Crystal	Symmetry	Theory	Result
Mg6Ga5Sn	Immm	r2SCAN	occupation n_4s per Ga atom 1.5; centroid of the occupied Ga 4s PDOS (EF = 0) -6.00 eV; occupation n_4p per Ga atom 2.8; centroid of the occupied Ga 4p PDOS (EF = 0) -3.10 eV; occupation n_5s per Sn atom 1.6; centroid of the occupied Sn 5s PDOS (EF = 0) -7.39 eV
YAuSi	P63/mmc	r2SCAN	occupation n_4d per Y atom 2.0; centroid of the occupied Y 4d PDOS (EF = 0) -2.81 eV; occupation n_5d per Au atom 9.5; centroid of the occupied Au 5d PDOS (EF = 0) -5.72 eV; occupation n_3p per Si atom 3.4; centroid of the occupied Si 3p PDOS (EF = 0) -2.98 eV
Ba6As2I3Cl	C2/m	r2SCAN+rVV10	occupation n_5p per Ba atom 6.0; centroid of the occupied Ba 5p PDOS (EF = 0) -14.83 eV; occupation n_4s per As atom 1.8; centroid of the occupied As 4s PDOS (EF = 0) -10.16 eV; occupation n_4p per As atom 5.0; centroid of the occupied As 4p PDOS (EF = 0) -2.27 eV
Ti6Fe5Ga	Immm	r2SCAN	occupation n_3d per Ti atom 2.9; centroid of the occupied Ti 3d PDOS (EF = 0) -1.87 eV; occupation n_3d per Fe atom 6.9; centroid of the occupied Fe 3d PDOS (EF = 0) -2.01 eV; occupation n_4s per Ga atom 1.2; centroid of the occupied Ga 4s PDOS (EF = 0) -7.09 eV
Li3PuS4	P2/c	r2SCAN	occupation n_6d per Pu atom 2.7; occupation n_5f per Pu atom 5.0; centroid of the occupied Pu 5f PDOS (E_VBM = 0) -1.41 eV; occupation n_3p per S atom 4.7; centroid of the occupied S 3p PDOS (E_VBM = 0) -1.77 eV
CsK(H6TeO6)(SO4)	P21/c	r2SCAN	occupation n_5p per Cs atom 6.0; centroid of the occupied Cs 5p PDOS (E_VBM = 0) -5.51 eV; occupation n_3p per K atom 6.0; centroid of the occupied K 3p PDOS (E_VBM = 0) -10.79 eV; occupation n_1s per H atom 0.3; centroid of the occupied H 1s PDOS (E_VBM = 0) -6.31 eV
K2GeTe3O12	R-3m	r2SCAN	occupation n_5s per Te atom 0.7; centroid of the occupied Te 5s PDOS (E_VBM = 0) -10.06 eV; occupation n_5p per Te atom 1.3; centroid of the occupied Te 5p PDOS (E_VBM = 0) -5.92 eV; occupation n_2p per O atom 5.0; centroid of the occupied O 2p PDOS (E_VBM = 0) -2.55 eV
Ba2UO2(PO4)2	C2/m	r2SCAN	occupation n_3p per P atom 1.1; centroid of the occupied P 3p PDOS (E_VBM = 0) -4.59 eV; occupation n_2p per O atom 4.9; centroid of the occupied O 2p PDOS (E_VBM = 0) -2.38 eV
Sr2LaYS4	P2/m	r2SCAN+rVV10	occupation n_5d per La atom 2.2; occupation n_4f per La atom 0.2; centroid of the occupied La 4f PDOS (EF = 0) -3.22 eV; occupation n_4d per Y atom 2.0; occupation n_3p per S atom 4.9; centroid of the occupied S 3p PDOS (EF = 0) -4.69 eV
Y2Os2Ge2B	C2/m	r2SCAN	occupation n_4d per Y atom 2.0; centroid of the occupied Y 4d PDOS (EF = 0) -2.70 eV; occupation n_5d per Os atom 7.1; centroid of the occupied Os 5d PDOS (EF = 0) -2.95 eV; occupation n_4s per Ge atom 1.3; centroid of the occupied Ge 4s PDOS (EF = 0) -9.42 eV
OsSeS	P21/c	r2SCAN	occupation n_5d per Os atom 6.9; centroid of the occupied Os 5d PDOS (E_VBM = 0) -2.47 eV; occupation n_4p per Se atom 4.1; centroid of the occupied Se 4p PDOS (E_VBM = 0) -4.57 eV; occupation n_3p per S atom 4.2; centroid of the occupied S 3p PDOS (E_VBM = 0) -5.03 eV
Li3CmTe3	R-3	r2SCAN+rVV10	occupation number n_6d per Cm atom 2.0; occupation number n_5f per Cm atom 7.2; ε_5f − E_VBM (Cm, occupied states) -3.10 eV; occupation n_5s per Te atom 1.7; centroid of the occupied Te 5s PDOS (E_VBM = 0) -10.07 eV; occupation n_5p per Te atom 4.9
C6H10N3O11P2Tb	C2/c	r2SCAN+rVV10	occupation n_5d per Tb atom 1.2; centroid of the occupied Tb 5d PDOS (E_VBM = 0) -4.04 eV; occupation n_2p per C atom 2.6; centroid of the occupied C 2p PDOS (E_VBM = 0) -5.25 eV; occupation n_3p per P atom 1.3; centroid of the occupied P 3p PDOS (E_VBM = 0) -5.23 eV
CsGd2F7	Cmmm	r2SCAN	occupation n_5p per Cs atom 6.0; centroid of the occupied Cs 5p PDOS (E_VBM = 0) -4.39 eV; occupation n_5d per Gd atom 0.9; centroid of the occupied Gd 5d PDOS (E_VBM = 0) -2.19 eV; occupation n_4f per Gd atom 7.1; centroid of the occupied Gd 4f PDOS (E_VBM = 0) -0.60 eV
huntite-type LaSc3(BO3)4	-	r2SCAN	occupation n_2p per B atom 1.0; centroid of the occupied B 2p PDOS (E_VBM = 0) -4.51 eV; occupation n_2p per O atom 4.9; centroid of the occupied O 2p PDOS (E_VBM = 0) -2.82 eV
TiRhPt4	C2/m	r2SCAN	occupation n_3d per Ti atom 2.7; centroid of the occupied Ti 3d PDOS (EF = 0) -2.79 eV; occupation n_4d per Rh atom 8.2; centroid of the occupied Rh 4d PDOS (EF = 0) -2.86 eV; occupation n_5d per Pt atom 8.9; centroid of the occupied Pt 5d PDOS (EF = 0) -3.69 eV
GaTeBr	Cmc21	r2SCAN+rVV10	occupation n_4s per Ga atom 1.1; centroid of the occupied Ga 4s PDOS (E_VBM = 0) -6.53 eV; occupation n_4p per Ga atom 1.8; occupation n_5s per Te atom 1.7; centroid of the occupied Te 5s PDOS (E_VBM = 0) -10.46 eV; occupation n_5p per Te atom 4.1
V4CrCo	P4/mmm	r2SCAN	occupation n_3d per V atom 4.0; centroid of the occupied V 3d PDOS (EF = 0) -1.75 eV; occupation n_3d per Cr atom 5.3; centroid of the occupied Cr 3d PDOS (EF = 0) -1.68 eV; occupation n_3d per Co atom 7.7; centroid of the occupied Co 3d PDOS (EF = 0) -2.80 eV
RbCoNpN3	P-1	r2SCAN	occupation n_5f per Np atom 3.9; centroid of the occupied Np 5f PDOS (E_VBM = 0) -1.77 eV; occupation n_2p per N atom 3.9; centroid of the occupied N 2p PDOS (E_VBM = 0) -3.85 eV
Ba4Zn5Al	I4mm	r2SCAN	occupation n_5p per Ba atom 6.0; centroid of the occupied Ba 5p PDOS (EF = 0) -14.30 eV; occupation n_3d per Zn atom 10; centroid of the occupied Zn 3d PDOS (EF = 0) -7.17 eV; occupation n_3p per Al atom 3.6; centroid of the occupied Al 3p PDOS (EF = 0) -2.19 eV
MnPd9Sb2	P4/mmm	r2SCAN	occupation n_5p per Sb atom 3.0; centroid of the occupied Sb 5p PDOS (EF = 0) -4.96 eV
Sr2Ir3Al9	Cmcm	r2SCAN	occupation n_5d per Ir atom 8.2; centroid of the occupied Ir 5d PDOS (EF = 0) -3.04 eV; occupation n_3p per Al atom 2.2; centroid of the occupied Al 3p PDOS (EF = 0) -3.40 eV
Zn2VO4(OH)	Pnma	r2SCAN	occupation n_1s per H atom 0.3; centroid of the occupied H 1s PDOS (E_VBM = 0) -6.62 eV
AuAsOS	P21	r2SCAN	occupation n_5d per Au atom 9.6; centroid of the occupied Au 5d PDOS (E_VBM = 0) -2.87 eV; occupation n_4s per As atom 1.5; centroid of the occupied As 4s PDOS (E_VBM = 0) -8.54 eV; occupation n_4p per As atom 1.9; centroid of the occupied As 4p PDOS (E_VBM = 0) -4.25 eV
Sr2PtScO6	C2/m	r2SCAN	occupation n_5d per Pt atom 7.3; centroid of the occupied Pt 5d PDOS (EF = 0) -4.66 eV; occupation n_3d per Sc atom 1.3; centroid of the occupied Sc 3d PDOS (EF = 0) -3.29 eV; occupation n_2p per O atom 5.0; centroid of the occupied O 2p PDOS (EF = 0) -2.76 eV
Fr2CrBr4	I4/mmm	r2SCAN+U+rVV10	occupation n_3d per Cr atom 4.6; centroid of the occupied Cr 3d PDOS (EF = 0) -2.61 eV; occupation n_4p per Br atom 5.6; centroid of the occupied Br 4p PDOS (EF = 0) -3.53 eV
Cu3WTe4	P-43m	r2SCAN+rVV10	occupation n_5p per Te atom 4.4; centroid of the occupied Te 5p PDOS (EF = 0) -4.25 eV
La2PtAg3	Pmm2	r2SCAN	occupation n_4d per Ag atom 9.8; centroid of the occupied Ag 4d PDOS (EF = 0) -5.10 eV
LaRh2IrGa4	R-3m	r2SCAN	occupation n_5d per Ir atom 8.1; centroid of the occupied Ir 5d PDOS (EF = 0) -3.19 eV; occupation n_4s per Ga atom 1.1; centroid of the occupied Ga 4s PDOS (EF = 0) -7.11 eV; occupation n_4p per Ga atom 2.0; centroid of the occupied Ga 4p PDOS (EF = 0) -3.69 eV
La2Rh3Ga	R-3m	r2SCAN	occupation n_4s per Ga atom 1.1; centroid of the occupied Ga 4s PDOS (EF = 0) -7.29 eV; occupation n_4p per Ga atom 2.1; centroid of the occupied Ga 4p PDOS (EF = 0) -2.90 eV
Fe2Pd8As	C2/m	r2SCAN	occupation n_4p per As atom 3.4; centroid of the occupied As 4p PDOS (EF = 0) -4.77 eV
NaLaRhH5	P4/nmm	r2SCAN	occupation n_1s per H atom 1.2; centroid of the occupied H 1s PDOS (E_VBM = 0) -4.78 eV